DFT results

Bi4Nb5 [I4/m] | r²SCAN | unscreened Drude plasma energy: 2.52 eV | position of the lowest plasmon resonance: 18.21 eV | solar energy absorption of an opaque layer: 45 % | VLT (10 nm film): 24 % | width of the hyperbolic frequency range: 0.00 eV | mean interband ε″ (800–2500 nm): 37
ScZr [C2/m] | r²SCAN | unscreened Drude plasma energy: 3.09 eV | lowest bare plasma energy over all polarisations: 2.70 eV | position of the lowest plasmon resonance: 6.61 eV | solar energy absorption of an opaque layer: 42 % | VLT (10 nm film): 19 % | width of the hyperbolic frequency range: 0.00 eV
RhRu2ZrB [P4/mmm] | r²SCAN | unscreened Drude plasma energy: 4.13 eV | lowest bare plasma energy over all polarisations: 3.54 eV | position of the lowest plasmon resonance: 13.87 eV | solar energy absorption of an opaque layer: 49 % | VLT (10 nm film): 21 % | width of the hyperbolic frequency range: 0.00 eV
Ga2Cu2Sc [Immm] | r²SCAN | unscreened Drude plasma energy: 5.31 eV | lowest bare plasma energy over all polarisations: 4.60 eV | position of the lowest plasmon resonance: 14.13 eV | localized surface plasmon resonance quality factor −ε_1/ε_2 at 633 nm: 0.29 | solar energy absorption of an opaque layer: 40 % | VLT (10 nm film): 36 %
Al4Ag2LaSi [P4/nmm] | r²SCAN | unscreened Drude plasma energy: 4.13 eV | lowest bare plasma energy over all polarisations: 2.72 eV | position of the lowest plasmon resonance: 13.54 eV | solar energy absorption of an opaque layer: 42 % | VLT (10 nm film): 21 % | width of the hyperbolic frequency range: 0.00 eV
Y6InP2Se3 [C2/m] | r²SCAN | unscreened Drude plasma energy: 3.01 eV | lowest bare plasma energy over all polarisations: 2.70 eV | position of the lowest plasmon resonance: 15.96 eV | solar energy absorption of an opaque layer: 60 % | VLT (10 nm film): 55 % | width of the hyperbolic frequency range: 0.00 eV
Sr3Mg2Zn [P4/mmm] | r²SCAN | unscreened Drude plasma energy: 4.30 eV | position of the lowest plasmon resonance: 8.93 eV | localized surface plasmon resonance quality factor −ε_1/ε_2 at 633 nm: 0.47 | solar energy absorption of an opaque layer: 34 % | VLT (10 nm film): 39 % | width of the hyperbolic frequency range: 0.00 eV
La8Zn2In [C2/m] | r²SCAN | unscreened Drude plasma energy: 2.43 eV | lowest bare plasma energy over all polarisations: 2.23 eV | position of the lowest plasmon resonance: 10.80 eV | localized surface plasmon resonance quality factor −ε_1/ε_2 at 633 nm: 0.46 | solar energy absorption of an opaque layer: 32 % | VLT (10 nm film): 20 %
ZnCu4Y5 [P4/mmm] | r²SCAN | unscreened Drude plasma energy: 4.55 eV | lowest bare plasma energy over all polarisations: 4.18 eV | position of the lowest plasmon resonance: 12.14 eV | localized surface plasmon resonance quality factor −ε_1/ε_2 at 633 nm: 0.22 | solar energy absorption of an opaque layer: 41 % | VLT (10 nm film): 44 %
Pd3Ni [Pmm2] | r²SCAN | unscreened Drude plasma energy: 5.27 eV | lowest bare plasma energy over all polarisations: 4.36 eV | position of the lowest plasmon resonance: 7.76 eV | localized surface plasmon resonance quality factor −ε_1/ε_2 at 633 nm: 0.58 | solar energy absorption of an opaque layer: 30 % | VLT (10 nm film): 22 %
Zn2AuPtBa [I4mm] | r²SCAN | unscreened Drude plasma energy: 5.10 eV | lowest bare plasma energy over all polarisations: 4.78 eV | position of the lowest plasmon resonance: 10.26 eV | localized surface plasmon resonance quality factor −ε_1/ε_2 at 633 nm: 0.73 | solar energy absorption of an opaque layer: 38 % | VLT (10 nm film): 34 %
Ir7Y2 [R-3m] | r²SCAN | unscreened Drude plasma energy: 3.05 eV | lowest bare plasma energy over all polarisations: 2.53 eV | position of the lowest plasmon resonance: 15.12 eV | localized surface plasmon resonance quality factor −ε_1/ε_2 at 633 nm: 0.31 | solar energy absorption of an opaque layer: 33 % | VLT (10 nm film): 16 %
Zr4Sb3 [I-43d] | r²SCAN | unscreened Drude plasma energy: 2.52 eV | position of the lowest plasmon resonance: 17.01 eV | localized surface plasmon resonance quality factor −ε_1/ε_2 at 633 nm: 0.06 | solar energy absorption of an opaque layer: 47 % | VLT (10 nm film): 35 % | mean interband ε″ (800–2500 nm): 35
TiTaCrRu [P4mm] | r²SCAN | unscreened Drude plasma energy: 4.92 eV | lowest bare plasma energy over all polarisations: 4.42 eV | position of the lowest plasmon resonance: 15.92 eV | solar energy absorption of an opaque layer: 44 % | VLT (10 nm film): 15 % | width of the hyperbolic frequency range: 0.00 eV
SnPt4La [F-43m] | r²SCAN | unscreened Drude plasma energy: 3.36 eV | position of the lowest plasmon resonance: 12.76 eV | solar energy absorption of an opaque layer: 42 % | VLT (10 nm film): 15 % | mean interband ε″ (800–2500 nm): 43
AlHf4AsN2 [P-6m2] | r²SCAN | unscreened Drude plasma energy: 3.36 eV | lowest bare plasma energy over all polarisations: 2.89 eV | position of the lowest plasmon resonance: 17.55 eV | solar energy absorption of an opaque layer: 44 % | VLT (10 nm film): 21 % | width of the hyperbolic frequency range: 0.00 eV
Ag4Pd3Y2 [C2/m] | r²SCAN | unscreened Drude plasma energy: 4.35 eV | lowest bare plasma energy over all polarisations: 4.06 eV | position of the lowest plasmon resonance: 9.35 eV | solar energy absorption of an opaque layer: 45 % | VLT (10 nm film): 34 % | width of the hyperbolic frequency range: 0.00 eV
InAu8Ag3 [P2/m] | r²SCAN | unscreened Drude plasma energy: 7.52 eV | lowest bare plasma energy over all polarisations: 7.08 eV | localized surface plasmon resonance quality factor −ε_1/ε_2 at 633 nm: 3.1 | solar energy absorption of an opaque layer: 19 % | VLT (10 nm film): 52 % | width of the hyperbolic frequency range: 0.00 eV
PdPt5Sn2 [Pbam] | r²SCAN | unscreened Drude plasma energy: 2.11 eV | lowest bare plasma energy over all polarisations: 1.95 eV | position of the lowest plasmon resonance: 19.78 eV | solar energy absorption of an opaque layer: 41 % | VLT (10 nm film): 11 % | width of the hyperbolic frequency range: 0.00 eV
TaSe2S [Cmcm] | r2SCAN+rVV10 | unscreened Drude plasma energy: 3.85 eV | lowest bare plasma energy over all polarisations: 1.18 eV | position of the lowest plasmon resonance: 21.50 eV | solar energy absorption of an opaque layer: 58 % | VLT (10 nm film): 50 % | width of the hyperbolic frequency range: 0.88 eV
half-Heusler BiAuCa | r2SCAN+rVV10 | unscreened Drude plasma energy: 1.73 eV | position of the lowest plasmon resonance: 11.82 eV | solar energy absorption of an opaque layer: 53 % | VLT (10 nm film): 24 % | mean interband ε″ (800–2500 nm): 15
Ag6Pd5 [C2/m] | r²SCAN | unscreened Drude plasma energy: 4.95 eV | lowest bare plasma energy over all polarisations: 4.49 eV | localized surface plasmon resonance quality factor −ε_1/ε_2 at 633 nm: 0.39 | solar energy absorption of an opaque layer: 37 % | VLT (10 nm film): 30 % | width of the hyperbolic frequency range: 0.00 eV
Zr2Cu5Zn12 [R-3m] | r²SCAN | unscreened Drude plasma energy: 3.61 eV | lowest bare plasma energy over all polarisations: 3.43 eV | position of the lowest plasmon resonance: 13.71 eV | localized surface plasmon resonance quality factor −ε_1/ε_2 at 633 nm: 0.43 | solar energy absorption of an opaque layer: 36 % | VLT (10 nm film): 31 %
ordered Ba0.25Sr0.75Ag [Im-3m] | r²SCAN | unscreened Drude plasma energy: 4.80 eV | position of the lowest plasmon resonance: 7.03 eV | solar energy absorption of an opaque layer: 42 % | VLT (10 nm film): 42 % | mean interband ε″ (800–2500 nm): 7.1